Simulation summary

Formula & Space group & observed & Theory & Result \\
\hline
Hf3Zr3IrAl2 & P-62m & - & r2SCAN meta-GGA & mean linear thermal expansion at 300 K in the full quasi-harmonic approximation by r2SCAN 8.4 10⁻⁶/K; share of the other modes' expansion at 300 K that stiffening modes cancel, by r2SCAN 0.0 % \\
matlockite-type SrBrF & P4/nmm & - & r2SCAN, fully quasi-harmonic & mean linear thermal expansion at 300 K in the full quasi-harmonic approximation by r2SCAN 34.5 10⁻⁶/K \\
AlGe3Si6 & I-4m2 & - & r2SCAN, fully quasi-harmonic & mean linear thermal expansion at 300 K in the full quasi-harmonic approximation by r2SCAN 3.4 10⁻⁶/K \\
SrVO2(PO4) & P21/c & - & r2SCAN meta-GGA & mean linear thermal expansion at 300 K in the full quasi-harmonic approximation by r2SCAN 8.8 10⁻⁶/K; share of the positive part of the expansion at 300 K that modes with a negative Grüneisen parameter cancel, by r2SCAN 0.0 %; mismatch between 5 × 10⁻⁶/K and the mean linear thermal expansion from 300 to 1000 K by r2SCAN 4.6 10⁻⁶/K \\
HoPdPb & P-62m & - & r2SCAN meta-GGA & mean linear thermal expansion at 300 K in the full quasi-harmonic approximation by r2SCAN 15.3 10⁻⁶/K; share of the positive part of the expansion at 300 K that modes with a negative Grüneisen parameter cancel, by r2SCAN 4 % \\
Ta4Ni4GeSi3 & Pm & - & r2SCAN meta-GGA & mean linear thermal expansion at 300 K in the full quasi-harmonic approximation by r2SCAN 7.7 10⁻⁶/K; share of the positive part of the expansion at 300 K that modes with a negative Grüneisen parameter cancel, by r2SCAN 0.0 %; mismatch between 8 × 10⁻⁶/K and the mean linear thermal expansion from 300 to 1000 K by r2SCAN 0.1 10⁻⁶/K \\
defect chalcopyrite CdAl2S4 & I-4 & - & r2SCAN, fully quasi-harmonic & mean linear thermal expansion at 300 K in the full quasi-harmonic approximation by r2SCAN 6.7 10⁻⁶/K \\
rock salt strontia & - & linear thermal expansion coefficient = 13.7 10⁻⁶/K (NaCl type, mean coefficient on heating, labelled alpha-1000) & r2SCAN meta-GGA & mean linear thermal expansion at 300 K in the full quasi-harmonic approximation by r2SCAN 13.2 10⁻⁶/K; share of the other modes' expansion at 300 K that stiffening modes cancel, by r2SCAN 0.0 %; mismatch with 17 × 10⁻⁶/K of the mean linear thermal expansion at 300 K by r2SCAN 4.6 10⁻⁶/K \\
marcasite-type RuSb2 & Pnnm & - & r2SCAN, fully quasi-harmonic & mean linear thermal expansion at 300 K in the full quasi-harmonic approximation by r2SCAN 7.5 10⁻⁶/K \\
wurtzite MgS & P63mc & MgS (cubic, Fm-3m): linear thermal expansion coefficient = 14.6 10⁻⁶/K & r2SCAN meta-GGA & mean linear thermal expansion at 300 K in the full quasi-harmonic approximation by r2SCAN 5.5 10⁻⁶/K; share of the positive part of the expansion at 300 K that modes with a negative Grüneisen parameter cancel, by r2SCAN 35 % \\
HfTiRe2 & Fm-3m & - & r2SCAN, fully quasi-harmonic & mean linear thermal expansion at 300 K in the full quasi-harmonic approximation by r2SCAN 6.7 10⁻⁶/K \\
Tm3ScNi8Sn4 & P-6m2 & - & r2SCAN meta-GGA & mean linear thermal expansion at 300 K in the full quasi-harmonic approximation by r2SCAN 12.5 10⁻⁶/K; share of the positive part of the expansion at 300 K that modes with a negative Grüneisen parameter cancel, by r2SCAN 0.0 % \\
NpS2 & Fm-3m & - & r2SCAN, fully quasi-harmonic & mean linear thermal expansion at 300 K in the full quasi-harmonic approximation by r2SCAN 11.2 10⁻⁶/K \\
WAlB & Cmcm & - & r2SCAN meta-GGA & mean linear thermal expansion at 300 K in the full quasi-harmonic approximation by r2SCAN 6.7 10⁻⁶/K; share of the positive part of the expansion at 300 K that modes with a negative Grüneisen parameter cancel, by r2SCAN 0.0 % \\
LaTeCl & P4/nmm & - & r2SCAN+rVV10 & mean linear thermal expansion at 300 K in the full quasi-harmonic approximation by r2SCAN 14.8 10⁻⁶/K; share of the positive part of the expansion at 300 K that modes with a negative Grüneisen parameter cancel, by r2SCAN 0.0 %; adiabatic warming under pressure at 300 K by r2SCAN with dispersion forces 8.7 K/GPa \\
ZrBeSi & I41md & - & r2SCAN meta-GGA & mean linear thermal expansion at 300 K in the full quasi-harmonic approximation by r2SCAN 7.4 10⁻⁶/K; share of the other modes' expansion at 300 K that stiffening modes cancel, by r2SCAN 0.0 % \\